DFT results

1. bare Rh(111) surface, Cl atom (bonded to P, and to Rh of the surface) of intact adsorbed PCl3, surface coverage 1.01 nm⁻²: r²SCAN+rVV10 (remark: at best metastable, as a reacted form is lower) bond length Cl-P 2.16 Å, bond length Cl-Rh (to the surface) 2.49 Å, height above the adsorbate-free surface's top heavy atom 2.6 Å